Simulation summary

With r2SCAN, we obtain for FePdCu (space group C2/m) a resistivity times mean free path along worst axis of 13.2 ×10⁻¹⁶ Ω m² and a spin polarisation of current of 59 %.
Calculations on Mg₄Rh₃Ag (space group I4/mmm) with r2SCAN yield a resistivity times mean free path along worst axis of 16.8 ×10⁻¹⁶ Ω m².
With r2SCAN, we obtain for Ca₃Mg₄Ag₄ (space group Immm) a resistivity times mean free path along worst axis of 19.2 ×10⁻¹⁶ Ω m².
Calculations on LaMg₅Ni₂ (space group Immm) with r2SCAN yield a resistivity times mean free path along worst axis of 17.2 ×10⁻¹⁶ Ω m².
With r2SCAN+rVV10, we obtain for CrSbTe₄ (space group C2/m) a resistivity times mean free path along worst axis of 57.6 ×10⁻¹⁶ Ω m².
Calculations on Ba2Au3GaSb4 (space group P-4m2) with r2SCAN+rVV10 yield a resistivity times mean free path along worst axis of 152 ×10⁻¹⁶ Ω m².
Calculations on Ba2Au4GeSi3 (space group P-4m2) with r2SCAN yield a resistivity times mean free path along worst axis of 33.6 ×10⁻¹⁶ Ω m².
Calculations on Ag₂Te₂O₇ (space group Imma) with r2SCAN yield a resistivity times mean free path along worst axis of 448 ×10⁻¹⁶ Ω m².
Calculations on Ta₃Al₅ (space group Cmmm) with r2SCAN yield a resistivity times mean free path along worst axis of 17.4 ×10⁻¹⁶ Ω m².
Calculations on ScNi₄P₂ (space group P4₂/mnm) with r2SCAN yield a resistivity times mean free path along worst axis of 19.3 ×10⁻¹⁶ Ω m².
With r2SCAN, we obtain for Mg₂Ir₃PtSi₄ (space group P4̄m2) a resistivity times mean free path along worst axis of 32.2 ×10⁻¹⁶ Ω m².
With r2SCAN, we obtain for CaY₂Cu₂ (space group P4/mbm) a resistivity times mean free path along worst axis of 23.6 ×10⁻¹⁶ Ω m².
Calculations on TbCr₄Al₈ (space group I4/mmm) with r2SCAN yield a resistivity times mean free path along worst axis of 60.2 ×10⁻¹⁶ Ω m².
Calculations on La₆IrTe₅ (space group C2/m) with r2SCAN+rVV10 yield a resistivity times mean free path along worst axis of 60.5 ×10⁻¹⁶ Ω m² and a spin polarisation of current of -10 %.
With r2SCAN, we obtain for V₃Mo₃B₄ (space group Amm2) a resistivity times mean free path along worst axis of 14.3 ×10⁻¹⁶ Ω m².
With r2SCAN, we obtain for LaPd₃PtB (space group P6/mmm) a resistivity times mean free path along worst axis of 48.7 ×10⁻¹⁶ Ω m².